| crystal | symmetry | theory | remark | result |
|---|---|---|---|---|
| cubic ZnS(100)/cubic K$_{3}$OI(100) interface | - | r2SCAN+rVV10 | - | interface separation energy 1.73 J m-2; shortest nearest-neighbor distance across the interface 1.89 Å; interface dipole 3.16 eV |
| cubic MgO(100)/tetragonal Cu$_{2}$ZnSnSe$_{4}$(100) junction | - | r2SCAN+rVV10 with HSE06 band edges | - | VBM of MgO relative to Cu$_{2}$ZnSnSe$_{4}$ -0.0935 eV; CBM of MgO relative to Cu$_{2}$ZnSnSe$_{4}$ 5.84 eV |
| film of cubic CoSi(100) on tetragonal InGaAs$_{2}$(100) [zincblende (110)] | - | r2SCAN+rVV10 with HSE06 band edges | this method failed a lab check: a barrier's change between two metals on one substrate | n-type barrier height -0.0254 eV; p-type barrier height 0.584 eV |
| Mg$_{2}$Si$_{2}$AsP$_{3}$ | C2 | an estimate of the branch point (r2SCAN) | - | E$_{BP}$ − E$_{VBM}$ 0.71 eV |
| YMnC$_{2}$ (yttrium manganese carbide) | Cmcm | DFT-r2SCAN | - | shear modulus 118 GPa; Young's modulus 289 GPa |
| tetragonal KInTe$_{2}$(110)/trigonal MgI$_{2}$(0001) interface | - | r2SCAN+rVV10 | - | interface separation energy 0.159 J m-2; shortest nearest-neighbor distance across the interface 3.71 Å; interface dipole -0.0497 eV |
| film of cubic Fe(100) on cubic Ba$_{2}$MgWO$_{6}$(100) | - | r2SCAN+rVV10 with HSE06 band edges | this method failed a lab check: a barrier's change between two metals on one substrate | n-type barrier height 1.25 eV; p-type barrier height 3.04 eV |
| I41md NbP(001) on I4/mmm BaO2(001) | - | r2SCAN+rVV10 with HSE06 band edges | this method failed a lab check: a barrier's change between two metals on one substrate | n-type barrier height 3.14 eV; p-type barrier height 0.718 eV |
| 2D heterostructure Bi$_{2}$Te$_{2}$Se/PbI$_{2}$ | - | r2SCAN+rVV10 with HSE06 band edges | - | CBM of Bi$_{2}$Te$_{2}$Se relative to PbI$_{2}$ -0.713 eV |
| cubic Au(111)/rhombohedral Ba$_{3}$Nb$_{2}$O$_{8}$(0001) interface | - | r2SCAN+rVV10 | - | shortest nearest-neighbor distance across the interface 3.16 Å; interface dipole 1.71 eV |
| barium nickelate (10-10) (P63/mmc)/aluminum nitride (11-20) (P63mc) heterojunction | - | r2SCAN+rVV10 with HSE06 band edges | - | VBM of BaNiO$_{3}$ relative to AlN -0.988 eV; CBM of BaNiO$_{3}$ relative to AlN -3.44 eV |
| rhombohedral RbHoS$_{2}$(10$\bar{1}$4)/cubic ZnSe(110) interface | - | r2SCAN+rVV10 | - | interface separation energy 0.581 J m-2; shortest nearest-neighbor distance across the interface 2.35 Å; interface dipole -1.51 eV |
| P-43m Cu3VSe4(110) on F-43m GaAs(110) | - | r2SCAN+rVV10 with HSE06 band edges | - | VBM of Cu$_{3}$VSe$_{4}$ relative to GaAs -0.120 eV; CBM of Cu$_{3}$VSe$_{4}$ relative to GaAs 0.271 eV |
| film of cubic Au(111) on orthorhombic GdAlO$_{3}$(110), lattice match 2 | - | r2SCAN+rVV10 with HSE06 band edges | this method failed a lab check: a barrier's change between two metals on one substrate; 4f levels left out | n-type barrier height 3.59 eV; p-type barrier height 3.24 eV |
| R-3m MgAl2Se4(0001) on R-3m RbTbS2(10-14), fit 2 | - | r2SCAN+rVV10 with HSE06 band edges | 4f levels left out | VBM of MgAl$_{2}$Se$_{4}$ relative to RbTbS$_{2}$ 0.0361 eV; CBM of MgAl$_{2}$Se$_{4}$ relative to RbTbS$_{2}$ -1.13 eV |
| tetragonal YPO$_{4}$(100)/trigonal La$_{2}$O$_{3}$(0001) interface, lattice match 2 | - | r2SCAN+rVV10 | - | interface separation energy 1.40 J m-2; shortest nearest-neighbor distance across the interface 2.17 Å; interface dipole 1.09 eV |